rearranged form of amorphous SiO2 with OH, one impact of a neutral 25 eV Ar atom, incident along the normal, on a line that passes 1.06 Å from O 2.2 Å below the top and 1.50 Å from Si 2.4 Å below the top, slab at 0 K, depths below the host's highest atom, negative above it; r2SCAN molecular dynamics (remark: the total energy wasn't well conserved; one trajectory, not a mean; a learned potential made the glass); kinetic energy of the substrate at t = 36 fs 6.88 eV; kinetic energy of the substrate at t = 46.5 fs 4.23 eV; kinetic energy of the substrate at t = 87 fs 10.51 eV; kinetic energy of the substrate at t = 147 fs 8.94 eV; kinetic energy of the substrate at t = 180 fs 9.98 eV; kinetic energy of the substrate at t = 229.5 fs 9.53 eV